[PET-OMat-S (machine-learned potential)] W7Hf2 (P-3m1): elastic constant C44 = 87.97 GPa, Poisson's ratio (Hill average) = 0.340, longitudinal speed of sound in a polycrystal = 4.414 km/s, transverse speed of sound in a polycrystal = 2.176 km/s, elastic Debye temperature = 282.8 K
[PET-MAD-S 1.6 (machine-learned potential)] SnWZrS6 (Cm) (remark: doubtful: it includes the strain energy of another functional's geometry): energy of formation = -0.93 eV per atom
[SevenNet-l3i5 (machine-learned potential)] Ca2GdIn9 (I4/mmm): elastic constant C44 = 13.36 GPa, Poisson's ratio (Hill average) = 0.370, longitudinal speed of sound in a polycrystal = 2.826 km/s, transverse speed of sound in a polycrystal = 1.284 km/s, elastic Debye temperature = 145.3 K
[GGA-PBEsol] HfSe (P63/mmc): lattice constant a = 3.410 Å, lattice constant c = 7.393 Å, density = 11.48 g/cm³, mean distance to the nearest neighbour = 2.701 Å
[LDA] lanthanum lutetium oxide (LaLuO3) (P3m1): volume = 13.9 Å³ per atom
[MACE-MPA-0 (machine-learned potential)] GaPdZr6 (Pm-3): volume = 20.5 Å³ per atom
[r²SCAN] HgZnAs2P2 (C2), 83% unlike-species pairs, C2 ordering (remark: doubtful: it includes the strain energy of another functional's geometry): energy relative to the C2 order with 67% unlike pairs = 21.18 meV/atom
[SevenNet-l3i5 (machine-learned potential)] CuSr2LiO4 (P4/mmm), lattice parameters set to LiSr2AgO4 values: bulk modulus = 65 GPa
[MS-B86bl] PtTbC2 (Amm2): density of states within about 0.2 eV of the Fermi level = 0.850 states/eV per atom, mean Fermi velocity = 1.254 10⁵ m/s, spin polarisation near the Fermi level = -76.38 %, largest spin moment on one atom = 5.683 μB
[rVV10] C7H5P (Pc): volume = 11.8 Å³ per atom
[r²SCAN] Ni2Lu2O7 (Fd-3m): calculated smallest direct gap = 1.006 eV
[r²SCAN] TaSrNO2 (Pmc21) (remark: doubtful): hole mass (harmonic mean over directions) = 0.708 m_e